First-principles data

## monoclinic lithium metaborate, (010) face, 6.6 Å film
DFT-PBEsol results
conduction band minimum below the vacuum level: 1.1 eV

## HfO2 in Pca21, (100) surface, 5.2 Å film
rSCAN results
conduction band minimum below the vacuum level: 3.2 eV
experiment: HfO2 (phase not stated): electron affinity 2.7 eV

## lead telluride in P6₃/mmc, (010) face, 11.6 Å film
revTPSS results
conduction band minimum below the vacuum level: 4.3 eV
experiment: PbTe (cubic, Fm-3m): electron affinity 4.6 eV (298 K)

## AlGaNP in P3m1, (112̄0) face, 5.3 Å film
DFT-PBEsol results
conduction band minimum below the vacuum level: 4.4 eV

## GeSi2N4 in P21/m, (100) surface, 13.5 Å film
SCAN results
conduction band minimum below the vacuum level: 5.7 eV

## alpha-lithium aluminate in R3̄m, (112̄0) face, 4.2 Å film
PBE0@PBE results
conduction band minimum below the vacuum level: 2.0 eV

## potassium lutetium tetrafluoride in R3̄m, (112̄0) face, 7.8 Å film
DFT-PBE results
conduction band minimum below the vacuum level: 1.3 eV

## boron nitride in Fmm2, 2D sheet, 1 layer
optB88-vdW results
conduction band minimum below the vacuum level: 1.5 eV
experiment: BN (cubic, F-43m): electron affinity -0.3 eV

## Zn₃Mg₂Te₅ in R3m, (010) face, 6.6 Å film
DFT-PBEsol results
conduction band minimum below the vacuum level: 3.5 eV

## rock-salt magnesium sulfide in Fm3̄m, (110) face, 5.5 Å film
PBE+D3(BJ) results
conduction band minimum below the vacuum level: 4.2 eV

## diamond-cubic germanium, (001) face, 8.5 Å film, hydrogen-capped
DFT (LDA) results
conduction band minimum below the vacuum level: 3.6 eV

## GaIn₃Se₄ in Cm, 2D sheet, 1 layer
HSE06@PBE results
remark: doubtful
conduction band minimum below the vacuum level: 4.0 eV

## MoSeTe in P6₃mc, 2D sheet, 2 layers
optB86b-vdW results
remark: doubtful
conduction band minimum below the vacuum level: 4.9 eV

## SnGe₃ in R3m, (112̄0) face, 8.5 Å film, hydrogen-capped
DFT-PBEsol results
conduction band minimum below the vacuum level: 3.8 eV

## yttrium niobate in P2/c, (001) face, 7.9 Å film
HSE06@PBE results
conduction band minimum below the vacuum level: 2.8 eV

## GaInSb₂ in P3m1, (112̄0) face, 11.1 Å film
DFT-PBE results
conduction band minimum below the vacuum level: 3.8 eV